Simulation summary

Crystal & Case & Method & Remark & Result \\
\hline
TiN(001)/a-HfO2/TiN(001) stack with 5.2 extra O atoms per nm² & N atom (bonded to 1 Al at 1.86 Å and 3 Ti at 1.97 to 2.03 Å; bonded to the added Al; in the electrode's outer plane) at Al on Ti's site (0.9 Å outside the electrode's outer plane) in a stack & r2SCAN ΔSCF & atoms' shifts narrowly missed their lab check; one small model of the interface; the stack has a lower, rebuilt form; includes a wider rearrangement of the stack; atoms move off their sites & N 1s binding energy relative to the Fermi level, calibrated to one measured line 395.83 eV; N 1s XPS chemical shift from the mean line of the electrode interior in the defect-free stack -1.46 eV \\
p(2×1)-O/Mo(110) (0.5 ML, threefold hollow) & N atom (bonded to 5 Mo of the surface) of reacted NF3 (split into N (on Mo) and 3 × F (on Mo)), at a coverage of 0.89/nm² & RPBE ΔSCF on r2SCAN+rVV10 geometries & its lab check passed, but had no case like this; other products may be lower & N 1s binding energy (referenced to the Fermi level, calibrated to one measured line) 397.43 eV \\